## a-Ta<sub>2</sub>O<sub>5</sub> (4.7 OH/nm²), reaction C6H6N* + H2O → aniline + OH* at a full inhibitor layer of aniline (bound by aniline + OH* → C6H6N* + H2O; 3.9 per nm²), 1.27 nm² supercell, gas pressure 10 Pa
transition-state theory on optB88-vdW//r2SCAN+rVV10 results
remark: r2SCAN+rVV10 missed its lab check on layers' densities and losses; one patch of a glass that a learned potential made; the slab has a lower form
Arrhenius activation energy referenced to the adsorbed state at 250 °C: 0.46 eV
log k (base 10, k in s⁻¹) for the surface reaction from the adsorbed state at 250 °C: 7.8
log10 of the back-reaction rate constant in s⁻¹ at 250 °C: 4.2
E<sub>a</sub> for desorption of the gaseous product (Arrhenius, 250 °C): 1.42 eV
log10 k<sub>des</sub> (k<sub>des</sub> in s⁻¹) for the gaseous product at 250 °C: 4.6
lg of the reactive collision probability at the surface at 250 °C: -1.4

## F-covered TiN(111) with all sites of the next N plane occupied by F, reaction F* + BuSH → SBu* + HF (BuSH = butanethiol), 0.93 nm² supercell, gas pressure 10 Pa
transition-state theory on rev-vdW-DF2//r2SCAN+rVV10 results
remark: this method missed its lab check on sticking probabilities
Arrhenius activation energy referenced to the adsorbed state at 250 °C: 1.63 eV
log k (base 10, k in s⁻¹) for the surface reaction from the adsorbed state at 250 °C: -4.6
log10 of the back-reaction rate constant in s⁻¹ at 250 °C: -2.7
lg of the reactive collision probability at the surface at 250 °C: -18.7

## SiOCH, modeled as methylated amorphous SiO<sub>2</sub> with 2.8 Si-CH<sub>3</sub> and 1.4 OH per nm², reaction OH* + BuSH → SBu* + H2O (BuSH = butanethiol), 1.45 nm² supercell, gas pressure 10 Pa
transition-state theory on rev-vdW-DF2//r2SCAN+rVV10 results
remark: this method missed its lab check on sticking probabilities; one patch of a glass that a learned potential made; the slab may have a lower form; with estimated vibrations
Arrhenius activation energy referenced to the adsorbed state at 250 °C: 1.61 eV
log k (base 10, k in s⁻¹) for the surface reaction from the adsorbed state at 250 °C: -4.0
log10 of the back-reaction rate constant in s⁻¹ at 250 °C: 4.4
lg of the reactive collision probability at the surface at 250 °C: -14.9

## a-TiO<sub>2</sub> (4.1 OH/nm²), reaction C5H7O2* + H2O → Hacac + OH* at a full inhibitor layer of acetylacetone (enol) (bound by Hacac + OH* → C5H7O2* + H2O; 2.0 per nm²), 1.46 nm² supercell, gas pressure 10 Pa
transition-state theory on ωB97M-V//r2SCAN+rVV10 results
remark: r2SCAN+rVV10 missed its lab check on layers' densities and losses; one patch of a glass that a learned potential made
Arrhenius activation energy referenced to the adsorbed state at 250 °C: 0.66 eV
log k (base 10, k in s⁻¹) for the surface reaction from the adsorbed state at 250 °C: 5.7
log10 of the back-reaction rate constant in s⁻¹ at 250 °C: 11.7
E<sub>a</sub> for desorption of the gaseous product (Arrhenius, 250 °C): 0.78 eV
log10 k<sub>des</sub> (k<sub>des</sub> in s⁻¹) for the gaseous product at 250 °C: 10.9
lg of the reactive collision probability at the surface at 250 °C: -6.0

## a-HfO<sub>2</sub> (6.7 OH/nm²), reaction [C2H5O]* + Ru(EtCp)2 → EtCp* + [C2H5O]Ru(EtCp) (Ru(EtCp)2 = bis(ethylcyclopentadienyl)ruthenium) at a full inhibitor layer of ethanol (bound by EtOH + OH* → C2H5O* + H2O; 5.9 per nm²), 1.19 nm² supercell, gas pressure 10 Pa
transition-state theory on rev-vdW-DF2//r2SCAN+rVV10 results
remark: not checked against measurements; an inhibitor lifts off the surface, over an unknown barrier; from a constrained structure, not a true saddle; one patch of a glass that a learned potential made; with estimated vibrations
Arrhenius activation energy referenced to the adsorbed state at 250 °C: 4.75 eV
log k (base 10, k in s⁻¹) for the surface reaction from the adsorbed state at 250 °C: -33.3
lg of the reactive collision probability at the surface at 250 °C: -45.7

## amorphous Si<sub>3</sub>N<sub>4</sub>, surface groups: 4.3 NH<sub>2</sub>/nm² + 4.3 NH/nm², reaction [C2F3O2]* + Ru(tmm)(CO)3 → [C2F3O2]Ru(tmm)(CO)2* + CO (Ru(tmm)(CO)3 = tricarbonyl(trimethylenemethane)ruthenium) at a full inhibitor layer of CF3COOH (bound by CF3COOH + NH2* → C2O2F3* + NH3; 3.4 per nm²), 1.16 nm² supercell, gas pressure 10 Pa
transition-state theory on HSE06-D3(BJ)//r2SCAN+rVV10 results
remark: not checked against measurements; an unconfirmed saddle; its edge-sharing tetrahedra may be unusually reactive; one patch of a glass that a learned potential made; the slab has a lower form; with estimated vibrations
Arrhenius activation energy referenced to the adsorbed state at 250 °C: 1.78 eV
log k (base 10, k in s⁻¹) for the surface reaction from the adsorbed state at 250 °C: -3.7
log10 of the back-reaction rate constant in s⁻¹ at 250 °C: 11.1
lg of the reactive collision probability at the surface at 250 °C: -18.1

## clean (110) facet of W, reaction Hf(NMe2)4 → C8H23HfN4* + H* (by C-H scission; Hf(NMe2)4 = tetrakis(dimethylamido)hafnium) at a full inhibitor layer of 3-hexyne (bound by hexyne → C6H9* + ½ H2; 3.4 per nm²), 1.48 nm² supercell, gas pressure 10 Pa
transition-state theory on rev-vdW-DF2//r2SCAN+rVV10 results
remark: not checked against measurements; an unconfirmed saddle; with estimated vibrations
Arrhenius activation energy referenced to the adsorbed state at 250 °C: 1.62 eV
log k (base 10, k in s⁻¹) for the surface reaction from the adsorbed state at 250 °C: -7.0
lg of the reactive collision probability at the surface at 250 °C: -21.2

## clean (110) facet of Mo, reaction Mo(NtBu)2(NMe2)2 → Mo(NtBu)2(NMe2)* + NMe2* (Mo(NtBu)2(NMe2)2 = bis(tert-butylimido)bis(dimethylamido)molybdenum) at a full inhibitor layer of pyridine (bound by pyridine → C5H4N* + ½ H2; 4.6 per nm²), 1.54 nm² supercell, gas pressure 10 Pa
transition-state theory on rev-vdW-DF2//r2SCAN+rVV10 results
remark: not checked against measurements; from a constrained structure, not a true saddle; with estimated vibrations
Arrhenius activation energy referenced to the adsorbed state at 250 °C: 4.39 eV
log k (base 10, k in s⁻¹) for the surface reaction from the adsorbed state at 250 °C: -33.8
lg of the reactive collision probability at the surface at 250 °C: -48.3

## clean (0001) facet of Ru, reaction RuCpEt(CO)2 → C9H9O2Ru* + H* (by C-H scission; RuCpEt(CO)2 = dicarbonyl(cyclopentadienyl)(ethyl)ruthenium) at a full inhibitor layer of butanethiol (bound by BuSH → C4H9S* + ½ H2; 5.7 per nm²), 1.57 nm² supercell, gas pressure 10 Pa
transition-state theory on rev-vdW-DF2//r2SCAN+rVV10 results
remark: not checked against measurements; from a constrained structure, not a true saddle; the inhibitors move aside, over an unknown barrier; with estimated vibrations
Arrhenius activation energy referenced to the adsorbed state at 250 °C: 5.30 eV
log k (base 10, k in s⁻¹) for the surface reaction from the adsorbed state at 250 °C: -40.0
lg of the reactive collision probability at the surface at 250 °C: -56.2

## Si(100) (2×1) reconstructed surface with every dimer atom capped by one H, reaction Mo(PhEt)2 → Mo(PhEt)* + PhEt (with further changes of bonds; Mo(PhEt)2 = bis(ethylbenzene)molybdenum), 1.18 nm² supercell, gas pressure 10 Pa
transition-state theory on HSE06-D3(BJ)//r2SCAN+rVV10 results
remark: r2SCAN+rVV10 missed its lab check on sticking probabilities; a lower path may exist; an electron probably moves on adsorption; crowded by its periodic images; from a constrained structure, not a true saddle; with estimated vibrations
Arrhenius activation energy referenced to the adsorbed state at 250 °C: 2.20 eV
log k (base 10, k in s⁻¹) for the surface reaction from the adsorbed state at 250 °C: -8.9

## a-Al<sub>2</sub>O<sub>3</sub> (7.2 OH/nm²), reaction Ru(tmm)(CO)3 → Ru(tmm)(CO)2* + CO (Ru(tmm)(CO)3 = tricarbonyl(trimethylenemethane)ruthenium) at a full inhibitor layer of aniline (bound by aniline + OH* → C6H6N* + H2O; 4.5 per nm²), 1.11 nm² supercell, gas pressure 10 Pa
transition-state theory on ωB97M-V//r2SCAN+rVV10 results
remark: not checked against measurements; a surface atom is drawn up, over an unknown barrier; from a constrained structure, not a true saddle; one patch of a glass that a learned potential made; the slab has a lower form; with estimated vibrations
Arrhenius activation energy referenced to the adsorbed state at 250 °C: 6.41 eV
log k (base 10, k in s⁻¹) for the surface reaction from the adsorbed state at 250 °C: -48.4
lg of the reactive collision probability at the surface at 250 °C: -61.9

## (0001) surface of wurtzite CoO bearing 5.7 bridging OH groups per square nanometre, representing cobalt native oxide, reaction O-H* + Hf(NMe2)4 → O-Hf(NMe2)3* + HNMe2 (Hf(NMe2)4 = tetrakis(dimethylamido)hafnium) at a full inhibitor layer of butanethiol (bound by BuSH + OH* → C4H9S* + H2O; 5.7 per nm²), less one molecule per cell,, 1.40 nm² supercell, gas pressure 10 Pa
transition-state theory on optB88-vdW//r2SCAN+rVV10 results
remark: not checked against measurements; from a constrained structure, not a true saddle; this method nearly closes the oxide's gap; with estimated vibrations
Arrhenius activation energy referenced to the adsorbed state at 250 °C: 3.69 eV
log k (base 10, k in s⁻¹) for the surface reaction from the adsorbed state at 250 °C: -25.6
lg of the reactive collision probability at the surface at 250 °C: -38.5

## bare Cu(111), reaction RuO4 → RuO3* + O* at a full inhibitor layer of 1,2,4-triazole (bound by triazole → C2H2N3* + ½ H2; 5.4 per nm²), less one molecule per cell,, 1.48 nm² cell, gas at 10 Pa
transition-state theory on optB88-vdW//r2SCAN+rVV10 results
remark: not checked against measurements; an unconfirmed saddle; the inhibitors move aside, over an unknown barrier; with estimated vibrations
Arrhenius activation energy referenced to the adsorbed state at 250 °C: 1.12 eV
log k (base 10, k in s⁻¹) for the surface reaction from the adsorbed state at 250 °C: 2.4
log10 of the back-reaction rate constant in s⁻¹ at 250 °C: 10.1
log10 of the forward turnover frequency in s⁻¹ at 250 °C, neglecting the reverse reaction: 2.4

## hydroxylated monoclinic ZrO<sub>2</sub>(-111) with 4.5 bridging OH nm⁻², reaction C4H9O2* + H2 → C4H10O2 + H* at a full inhibitor layer of butanal (bound by butanal + H* → C4H9O*; 3.0 per nm²), 1.33 nm² supercell, gas pressure 10 Pa
transition-state theory on optB88-vdW//r2SCAN+rVV10 results
remark: r2SCAN+rVV10 missed its lab check on layers' densities and losses; the reference surface relaxed to a lower form
Arrhenius activation energy referenced to the adsorbed state at 250 °C: 1.36 eV
log k (base 10, k in s⁻¹) for the surface reaction from the adsorbed state at 250 °C: -2.3
log10 of the back-reaction rate constant in s⁻¹ at 250 °C: 11.7
E<sub>a</sub> for desorption of the gaseous product (Arrhenius, 250 °C): 1.61 eV
log10 k<sub>des</sub> (k<sub>des</sub> in s⁻¹) for the gaseous product at 250 °C: 2.9
lg of the reactive collision probability at the surface at 250 °C: -24.1

## amorphous Si<sub>2</sub>N<sub>2</sub>O slab bearing NH<sub>2</sub> (1.7 nm⁻²), OH (3.4 nm⁻²) and NH (3.4 nm⁻²), reaction AsH3 → AsH2* + H* (with the H going to the surface's N or O, opening one of the surface's Si-N bonds), 1.18 nm² supercell, gas pressure 10 Pa
transition-state theory on r2SCAN+rVV10 results
remark: this method missed its lab check on sticking probabilities; its edge-sharing tetrahedra may be unusually reactive; one patch of a glass that a learned potential made; the slab has a lower form
Arrhenius activation energy referenced to the adsorbed state at 250 °C: 1.82 eV
log10(A / s⁻¹) for the reaction from the adsorbed state at 250 °C: 11.4
log k (base 10, k in s⁻¹) for the surface reaction from the adsorbed state at 250 °C: -6.1
log10 of the back-reaction rate constant in s⁻¹ at 250 °C: -2.5
log10 of the forward turnover frequency in s⁻¹ at 250 °C, neglecting the reverse reaction: -14.4

## clean (111) facet of Pt, reaction MoO2Cl2 → MoO2Cl* + Cl*, 1.07 nm² supercell, gas pressure 10 Pa
transition-state theory on rev-vdW-DF2//r2SCAN+rVV10 results
remark: this method missed its lab check on sticking probabilities; a higher saddle may lie on the way; a lower path may exist; its electronic state is in doubt; the adsorbed molecule has a nearly broken bond
Arrhenius activation energy referenced to the adsorbed state at 250 °C: 0.10 eV
log k (base 10, k in s⁻¹) for the surface reaction from the adsorbed state at 250 °C: 12.2
log10 of the forward turnover frequency in s⁻¹ at 250 °C, neglecting the reverse reaction: 4.2